DFT results

| compound | space group | system | theory | remark | result | measured |
|---|---|---|---|---|---|---|
| PtCo4Pd | P3m1 | - | PET-OMat-S (machine-learned potential) | - | elastic constant C44 55.69 GPa; Poisson's ratio (Hill average) 0.323; longitudinal speed of sound in a polycrystal 5.062 km/s; transverse speed of sound in a polycrystal 2.589 km/s; elastic Debye temperature 370.4 K | - |
| rhombohedral Hg7S2Te5 | R3m | - | Stillinger-Weber (force field) | - | elastic constant C44 14.48 GPa; Poisson's ratio (Hill average) 0.350; longitudinal speed of sound in a polycrystal 2.933 km/s; transverse speed of sound in a polycrystal 1.409 km/s; elastic Debye temperature 150.2 K | - |
| tetragonal AgCu2PSe4 | P-42m | - | MACE-MPA-0 (machine-learned potential) | - | elastic constant C44 3.51 GPa; Poisson's ratio (Hill average) 0.335; longitudinal speed of sound in a polycrystal 2.386 km/s; transverse speed of sound in a polycrystal 1.189 km/s; elastic Debye temperature 129.7 K | - |
| tetragonal WRu5Si4 | P4/mmm | - | r²SCAN | - | elastic constant C44 87.43 GPa; Poisson's ratio (Hill average) 0.317; longitudinal speed of sound in a polycrystal 6.611 km/s; transverse speed of sound in a polycrystal 3.419 km/s; elastic Debye temperature 487.2 K | - |
| rhombohedral SrAuS2 | R-3m | - | PBEsol | doubtful: the cell's symmetry or starting geometry may have kept it from a lower structure | elastic constant C44 -1.89 GPa | - |
| rhombohedral MgHg6Se5Te2 | R3m | - | PET-OMat-S (machine-learned potential) | - | elastic constant C44 11.95 GPa; Poisson's ratio (Hill average) 0.339; longitudinal speed of sound in a polycrystal 2.857 km/s; transverse speed of sound in a polycrystal 1.412 km/s; elastic Debye temperature 148.4 K | - |
| Ru8Cu | I4/mmm | - | PET-OMat-S (machine-learned potential) | - | elastic constant C44 200.4 GPa; Poisson's ratio (Hill average) 0.264; longitudinal speed of sound in a polycrystal 6.257 km/s; transverse speed of sound in a polycrystal 3.545 km/s; elastic Debye temperature 490.7 K | - |
| rocksalt indium phosphide | - | - | r²SCAN | - | elastic constant C44 33.07 GPa; Poisson's ratio (Hill average) 0.288; longitudinal speed of sound in a polycrystal 4.922 km/s; transverse speed of sound in a polycrystal 2.684 km/s; elastic Debye temperature 324.4 K | InP (F-43m): Poisson's ratio = 0.36, longitudinal speed of sound = 5.16 km/s, transverse speed of sound = 3.08 km/s; InP (sphalerite, F-43m): Debye temperature = 424 K (200 K, calorimetric, from heat capacity at the stated temperature) |
| rhombohedral HgMg4Se2Te3 | R3m | - | MACE-MPA-0+D3(BJ) (machine-learned potential) | - | elastic constant C44 10.33 GPa; Poisson's ratio (Hill average) 0.368; longitudinal speed of sound in a polycrystal 3.696 km/s; transverse speed of sound in a polycrystal 1.686 km/s; elastic Debye temperature 180.7 K | - |
| tetragonal Ca5Bi2O2 | P4/mmm | - | SevenNet-0 (machine-learned potential) | - | elastic constant C44 24.68 GPa; Poisson's ratio (Hill average) 0.293; longitudinal speed of sound in a polycrystal 4.061 km/s; transverse speed of sound in a polycrystal 2.198 km/s; elastic Debye temperature 250.3 K | - |
| AgPdSn | F-43m | on the lattice of AgAuSn | PBEsol | - | elastic constant C44 9.59 GPa; Poisson's ratio (Hill average) 0.440; longitudinal speed of sound in a polycrystal 3.044 km/s; transverse speed of sound in a polycrystal 0.996 km/s; elastic Debye temperature 120.9 K | - |
| trigonal MgPd3Cu2 | P-3m1 | - | PET-OMAD-S (machine-learned potential) | - | elastic constant C44 40.62 GPa; Poisson's ratio (Hill average) 0.357; longitudinal speed of sound in a polycrystal 4.637 km/s; transverse speed of sound in a polycrystal 2.189 km/s; elastic Debye temperature 306.8 K | - |
| trigonal KInBiH | P3m1 | - | rev-vdW-DF2 | - | elastic constant C44 12.43 GPa; Poisson's ratio (Hill average) 0.241; longitudinal speed of sound in a polycrystal 2.605 km/s; transverse speed of sound in a polycrystal 1.522 km/s; elastic Debye temperature 163.6 K | - |
| tetragonal Nb5CoZn4 | P4/mmm | - | PET-OMat-S (machine-learned potential) | - | elastic constant C44 101.6 GPa; Poisson's ratio (Hill average) 0.351; longitudinal speed of sound in a polycrystal 4.912 km/s; transverse speed of sound in a polycrystal 2.352 km/s; elastic Debye temperature 313.3 K | - |
| cubic CrNi3S4 | P-43m | - | r²SCAN | - | elastic constant C44 16.54 GPa; largest spin moment on one atom 0.529 μB; Poisson's ratio (Hill average) 0.316; longitudinal speed of sound in a polycrystal 4.677 km/s; transverse speed of sound in a polycrystal 2.428 km/s; elastic Debye temperature 312.8 K | - |
| tetragonal SrPd2Si2 | P4/nmm | - | PET-MAD-S 1.6 (machine-learned potential) | - | elastic constant C44 47.73 GPa; Poisson's ratio (Hill average) 0.330; longitudinal speed of sound in a polycrystal 4.825 km/s; transverse speed of sound in a polycrystal 2.428 km/s; elastic Debye temperature 306.2 K | - |
| hexagonal Mg4PtPdGe2 | P-6m2 | - | PET-OMat-S (machine-learned potential) | - | elastic constant C44 39.50 GPa; Poisson's ratio (Hill average) 0.274; longitudinal speed of sound in a polycrystal 4.744 km/s; transverse speed of sound in a polycrystal 2.646 km/s; elastic Debye temperature 334.0 K | - |
| rhombohedral Mg2Zn2STe3 | R3m | - | PET-OMat-S (machine-learned potential) | - | elastic constant C44 14.14 GPa; Poisson's ratio (Hill average) 0.327; longitudinal speed of sound in a polycrystal 3.779 km/s; transverse speed of sound in a polycrystal 1.915 km/s; elastic Debye temperature 207.1 K | - |
| rhombohedral Ta4C3P | R-3m | - | PET-OMat-S (machine-learned potential) | - | elastic constant C44 113.7 GPa; Poisson's ratio (Hill average) 0.292; longitudinal speed of sound in a polycrystal 5.655 km/s; transverse speed of sound in a polycrystal 3.065 km/s; elastic Debye temperature 438.9 K | - |
| NiSi2 | Fm-3m | - | PBEsol | - | elastic constant C44 74.44 GPa; Poisson's ratio (Hill average) 0.353; longitudinal speed of sound in a polycrystal 6.857 km/s; transverse speed of sound in a polycrystal 3.267 km/s; elastic Debye temperature 463.9 K | - |
| SrAg2Al3 | P6/mmm | - | PET-OMat-S (machine-learned potential) | - | elastic constant C44 43.13 GPa; Poisson's ratio (Hill average) 0.263; longitudinal speed of sound in a polycrystal 4.728 km/s; transverse speed of sound in a polycrystal 2.679 km/s; elastic Debye temperature 323.5 K | - |
| tetragonal MnCo3 | P4/mmm | - | MEAM (force field) | - | elastic constant C44 112.2 GPa; Poisson's ratio (Hill average) 0.379 | - |
| rhombohedral RaSrSTe | R3m | on the lattice of BaSrSTe | PET-MAD-S 1.6+D3(BJ) (machine-learned potential) | - | elastic constant C44 34.98 GPa; Poisson's ratio (Hill average) 0.324; longitudinal speed of sound in a polycrystal 3.604 km/s; transverse speed of sound in a polycrystal 1.841 km/s; elastic Debye temperature 188.9 K | - |
| trigonal HgCd3S3Te | P3m1 | - | PBEsol | - | elastic constant C44 12.26 GPa; Poisson's ratio (Hill average) 0.373; longitudinal speed of sound in a polycrystal 3.554 km/s; transverse speed of sound in a polycrystal 1.598 km/s; elastic Debye temperature 178.4 K | - |
| BaNi3Si | P4/nmm | on the lattice of BaAu3Si | PBEsol | - | elastic constant C44 20.68 GPa; largest spin moment on one atom 0.180 μB | - |
| rhombohedral Zn2Fe3Ge | R-3m | - | PET-OMat-S (machine-learned potential) | - | elastic constant C44 53.76 GPa; Poisson's ratio (Hill average) 0.318; longitudinal speed of sound in a polycrystal 5.104 km/s; transverse speed of sound in a polycrystal 2.638 km/s; elastic Debye temperature 369.0 K | - |
| tetragonal NbCu2Al | P4/mmm | - | PET-OMat-S (machine-learned potential) | - | elastic constant C44 114.3 GPa; Poisson's ratio (Hill average) 0.309; longitudinal speed of sound in a polycrystal 5.652 km/s; transverse speed of sound in a polycrystal 2.970 km/s; elastic Debye temperature 409.6 K | - |
| tetragonal NiCu2Al3 | P4/mmm | - | SevenNet-0 (machine-learned potential) | doubtful: it relaxed to a cell whose proportions differ from the given one's by over 8% | elastic constant C44 23.51 GPa; Poisson's ratio (Hill average) 0.405; longitudinal speed of sound in a polycrystal 5.294 km/s; transverse speed of sound in a polycrystal 2.118 km/s; elastic Debye temperature 303.6 K | - |
| rhombohedral Y5N | R-3m | - | PET-OMAD-S (machine-learned potential) | - | elastic constant C44 19.33 GPa; Poisson's ratio (Hill average) 0.254; longitudinal speed of sound in a polycrystal 4.197 km/s; transverse speed of sound in a polycrystal 2.409 km/s; elastic Debye temperature 271.0 K | - |
| hexagonal CaGd2Zn6 | P6/mmm | - | MACE-MPA-0 (machine-learned potential) | - | elastic constant C44 28.03 GPa; Poisson's ratio (Hill average) 0.257; longitudinal speed of sound in a polycrystal 3.751 km/s; transverse speed of sound in a polycrystal 2.145 km/s; elastic Debye temperature 256.1 K | - |
| trigonal Co3Pt4Cu5 | P3m1 | - | SevenNet-0 (machine-learned potential) | - | elastic constant C44 19.22 GPa; Poisson's ratio (Hill average) 0.390; longitudinal speed of sound in a polycrystal 3.977 km/s; transverse speed of sound in a polycrystal 1.690 km/s; elastic Debye temperature 240.3 K | - |
| cubic MgZrPdHg | F-43m | - | PBEsol | - | elastic constant C44 51.23 GPa; Poisson's ratio (Hill average) 0.370; longitudinal speed of sound in a polycrystal 4.122 km/s; transverse speed of sound in a polycrystal 1.873 km/s; elastic Debye temperature 237.7 K | - |